{"compound": "BaIrGe3", "space_group": "I4mm", "method": "MS2", "remark": "doubtful: it includes the strain energy of another functional's geometry", "formation energy [eV per atom]": -0.55}
{"compound": "AlPO4", "space_group": "Cmcm", "method": "r2SCAN meta-GGA", "formation energy [eV per atom]": -2.81, "measured": "AlPO4 (phase not stated): formation enthalpy -1733.8 kJ/mol (single crystal, 298 K)"}
{"compound": "LaYGa2Al2", "space_group": "P-3m1", "method": "MS2", "remark": "doubtful: it includes the strain energy of another functional's geometry", "formation energy [eV per atom]": -0.61}
{"compound": "Zr8Co3Ni", "space_group": "P422", "method": "HSE06 hybrid DFT", "formation energy [eV per atom]": -0.10}
{"compound": "Na2MgCdAs2", "space_group": "P-4m2", "method": "PET-OMAD-S (machine-learned potential)", "formation energy [eV per atom]": -0.50}
{"compound": "Ca3Cd2P4", "space_group": "C2/m", "method": "r2SCAN+D3(BJ)-ATM", "formation energy [eV per atom]": -0.94}
{"compound": "LiSbS", "space_group": "P21/m", "method": "rVV10", "formation energy [eV per atom]": -0.83}
{"compound": "Ag3NO3S", "space_group": "R3c", "method": "HSE06 hybrid DFT", "formation energy [eV per atom]": -0.39}
{"compound": "TiMnAu4", "space_group": "C2/m", "method": "DFT (PBEsol)", "formation energy [eV per atom]": -0.26}
{"compound": "LaZr2Zn", "space_group": "P4/mmm", "method": "optB88-vdW", "remark": "doubtful: it includes the strain energy of another functional's geometry", "formation energy [eV per atom]": -0.02}
{"compound": "Fe9AlZn2", "space_group": "P-3m1", "method": "r2SCAN+rVV10", "formation energy [eV per atom]": -0.05}
{"compound": "SrYAl4", "space_group": "F-43m", "method": "SevenNet-l3i5 (machine-learned potential)", "formation energy [eV per atom]": -0.38}
{"compound": "Sc3Rh2Zn", "space_group": "P4/mmm", "method": "MACE-MPA-0 (machine-learned potential)", "formation energy [eV per atom]": -0.80}
{"compound": "NaCa2AsO", "space_group": "P4/mmm", "method": "DFT (PBEsol)", "formation energy [eV per atom]": -1.69}
{"compound": "CdGa2Se2", "space_group": "R-3m", "method": "MS-PBEl", "remark": "doubtful: it relaxed to a cell whose proportions differ from the given one's by over 8%", "formation energy [eV per atom]": -0.31}
{"compound": "Sr2TiSnO6", "space_group": "I4/m", "method": "r2SCAN+rVV10", "formation energy [eV per atom]": -3.04}